When Bi3W2SbO12 (P1) is calculated with DFT-HSE06, the calculated direct gap Eg^dir is 2.96 eV.
When Na2PdS2 (Cmc21) is calculated with HSE06+D3, the calculated direct gap Eg^dir is 2.68 eV, the calculated band-gap energy (incl. SOC) is 2.08 eV, the D_calc is 3.87 g/cm^3 and the energy above the lowest-energy combination of other phases is -33 meV per atom.
We ran DFT-HSE06 on CoNbO4 (C2/m) and found that its calculated direct gap Eg^dir is 3.36 eV.
When matlockite-type SrClF is calculated with DFT-HSE06, the calculated direct gap Eg^dir is 7.36 eV.
Measurements on MgGeP2 (sphalerite, F-43m) find a band gap of 2.0 eV and a density of 2.92 g/cm³ (298 K, X-ray). We ran DFT-HSE06 on MgGeP2 (I-42d) and found that its calculated direct gap Eg^dir is 2.11 eV, its calculated band-gap energy (incl. SOC) is 2.10 eV, its D_calc is 2.99 g/cm^3 and its energy above the lowest-energy combination of other phases is 3 meV per atom.
When Cs3(SH)S (P21/c) is calculated with DFT-HSE06, the calculated direct gap Eg^dir is 2.82 eV and the calculated band-gap energy (incl. SOC) is 2.82 eV.
We ran DFT-HSE06 on Nb2F5 (Im-3m) and found that its calculated direct gap Eg^dir is 1.88 eV.
Experimentally, CdSc2S4 (Fd-3m) has a band gap of 2.3 eV (spinel) and an optical gap of 2.3 eV (spinel, optical absorption). When CdSc2S4 thiospinel is calculated with r²SCANh, the calculated direct gap Eg^dir is 1.97 eV, the calculated band-gap energy (incl. SOC) is 1.94 eV, the D_calc is 3.52 g/cm^3 and the energy above the lowest-energy combination of other phases is -25 meV per atom.